Within DFT-r2SCAN, K4HgP2 (space group R-3m, #166) (+1% biaxial strain in the (11-20) plane, other dimensions held) is found to have a calculated band gap of 1.2 eV.
Within r2SCAN+D3(BJ), C6H10F6N2Si (space group P2/c, #13) (at 8 GPa) is found to have a calculated band gap of 4.1 eV.